CoAl2Br8 (C2/m) / r2SCAN+U+rVV10 / Al quadrupolar coupling magnitude 5.02 MHz / highest zero-field quadrupole resonance frequency of the Al nuclei 1.42 MHz
Rb2UCl4F2 (C2/m) / r2SCAN+U / Cl quadrupolar coupling magnitude 7.56 MHz / highest zero-field quadrupole resonance frequency of the Cl nuclei 4.07 MHz / Vzz at the F nucleus 2.38 ×10²¹ V/m² / F-site field-gradient asymmetry parameter 0.39
Ti-Ta-Fe-Ru compound TiTaFeRu (#99) / DFT-r2SCAN / Ru quadrupolar coupling magnitude 7.49 MHz / highest zero-field quadrupole resonance frequency of the Ru nuclei 2.25 MHz
Cs2RbKF4 (cesium rubidium potassium fluoride) (#10) / DFT-r2SCAN / K quadrupolar coupling magnitude 1.62 MHz / highest zero-field quadrupole resonance frequency of the K nuclei 0.819 MHz
Hf5CrSb2 (hafnium chromium antimonide) (#140) / DFT-r2SCAN / Sb quadrupolar coupling magnitude 188 MHz / highest zero-field quadrupole resonance frequency of the Sb nuclei 51.4 MHz
Rb2CaCl3F (Immm) / r2SCAN+rVV10 / Ca quadrupolar coupling magnitude 5.08 MHz / highest zero-field quadrupole resonance frequency of the Ca nuclei 1.09 MHz / Vzz at the F nucleus 0.75 ×10²¹ V/m² / F-site field-gradient asymmetry parameter 0.65
Cs6HCl2F3 (C2/m) / r2SCAN+rVV10 / Cl quadrupolar coupling magnitude 1.15 MHz / highest zero-field quadrupole resonance frequency of the Cl nuclei 0.580 MHz
RbSrBO3 (P63/mmc) / DFT-r2SCAN / Sr quadrupolar coupling magnitude 18.2 MHz / highest zero-field quadrupole resonance frequency of the Sr nuclei 3.03 MHz / Vzz at the B nucleus 2.69 ×10²¹ V/m² / B-site field-gradient asymmetry parameter 0.00 / B quadrupolar coupling magnitude 2.64 MHz / highest zero-field quadrupole resonance frequency of the B nuclei 1.32 MHz
Sc-Pd-Zn-Ga compound Sc4Pd2ZnGa (#166) / DFT-r2SCAN / Zn quadrupolar coupling magnitude 0.813 MHz / highest zero-field quadrupole resonance frequency of the Zn nuclei 0.244 MHz / Vzz at the Ga nucleus 0.11 ×10²¹ V/m² / Ga-site field-gradient asymmetry parameter 0.00 / Ga quadrupolar coupling magnitude 0.442 MHz / highest zero-field quadrupole resonance frequency of the Ga nuclei 0.221 MHz
AcZn2VN4 (I-42m) / DFT-r2SCAN / N quadrupolar coupling magnitude 1.72 MHz / highest zero-field quadrupole resonance frequency of the N nuclei 1.56 MHz
Ca2Mo2Si2C (C2/m) / DFT-r2SCAN / Mo quadrupolar coupling magnitude 3.67 MHz / highest zero-field quadrupole resonance frequency of the Mo nuclei 1.08 MHz / Vzz at the Si nucleus 2.64 ×10²¹ V/m² / Si-site field-gradient asymmetry parameter 0.46 / Vzz at the C nucleus -3.23 ×10²¹ V/m² / C-site field-gradient asymmetry parameter 0.44
K3Na3CdBr8 (potassium sodium cadmium bromide) (#166) / r2SCAN+rVV10 / Na quadrupolar coupling magnitude 0.531 MHz / highest zero-field quadrupole resonance frequency of the Na nuclei 0.271 MHz / Vzz at the Cd nucleus 0.93 ×10²¹ V/m² / Cd-site field-gradient asymmetry parameter 0.00